Computed values

Ta at the Σ11 (113)[1-10] symmetric tilt grain boundary of fcc Rh (one solute atom per 0.84 nm²) was studied in r2SCAN (remark: not checked against measurements), where its energy change on moving the solute from a substitutional site in bulk Rh to the free-surface site where cleavage leaves it equals 0.01 eV.